formula; functional; d_min(adatom–Al) at the saddle point of the lowest-energy hopping path [Å]; vertical distance above the clean surface's outermost atom at the saddle of the minimum-barrier hop [Å]; Bader charge at the transition state of the lowest-barrier hop [e]; adatom spin moment magnitude (Hirshfeld) at the lowest-barrier hopping saddle point [Bohr magnetons]
a single Ni adatom on Al(110); r2SCAN+rVV10; 2.29; 0.53; -2.16; 0.00